Compound & Space group & Case & Functional & Remark & Result \\
\hline
Sr2Bi2S7 (strontium bismuth sulfide) & #74 & - & GGA-PBEsol & - & DOS near EF (about ±0.4 eV) 0.252 states/eV per atom \\
Rb2FeBr5 (rubidium iron bromide) & #107 & - & GGA-PBEsol & not the ground state; doubtful: the gap is so narrow that the bands may be inverted & electron effective mass m* 4.39 mₑ \\
C10H6Br2N4 & #2 & - & rVV10 & doubtful: the cell isn't fully relaxed & V/N 12.1 Å3/atom \\
Cr-Fe-Ni compound CrFe2Ni5 & #139 & biaxial ε∥ = -3%, (001) plane & PBEsol+DMFT & - & calculated band gap Eg 0.00 eV \\
LuHBrI & #164 & P-3m1 chemical order, 15% hetero-pairs & revPBE0 & - & calculated band gap Eg 4.71 eV \\
BaCoSn3 & I4mm & +3.6% shear strain between [110] and [001] & HSE06 & - & calculated band gap Eg 0.00 eV \\
Y4SnGeSe2 & #10 & - & GGA-PBEsol & doubtful: two programs disagree under PBEsol & extinction coefficient at 589 nm 2.199 \\
W-V-Mn compound W3VMn8 & #156 & biaxial ε∥ = +1.2%, (0001) plane & TASK & - & DOS near EF (about ±0.4 eV) 1.251 states/eV per atom \\
C18H18Br2N2O2 & #2 & - & r2SCAN+D3(BJ)-ATM & doubtful & electron effective mass m* 2.54 mₑ \\
tetragonal pentatungsten trisilicide & - & at a pressure of 12 GPa & r²SCAN & - & ΔV/V -3.784 % \\
La2SnBr2 (lanthanum tin bromide) & #166 & - & HSE06+D3 & - & calculated band gap Eg 0.54 eV \\
yttrium tantalate (YTaO4) & #4 & - & LAK & doubtful: it includes the strain energy of another functional's geometry & total energy with respect to the P2/c structure 112.1 meV per atom \\
W4S2Se5Te & #156 & - & rev-vdW-DF2 & - & V/N 20.5 Å3/atom \\
Au2TiF6 & P-31m & - & PET-MAD-S 1.6+D3(BJ) (machine-learned potential) & doubtful: the cell is unstable against strain in DFT & Hill shear modulus 11.07 GPa; VRH Young's modulus 31.82 GPa; c11 89.55 GPa; c12 60.47 GPa; c13 83.14 GPa; c33 226.8 GPa \\
Cd2HgZnSe4 (cadmium mercury zinc selenide) & #46 & - & r²SCAN & - & harmonic average of the effective mass of holes over crystal directions 0.173 mₑ; energy relative to the Amm2 ordering -1.523 meV per atom \\
PuAsTe & #129 & - & LDA & - & V/N 23.3 Å3/atom \\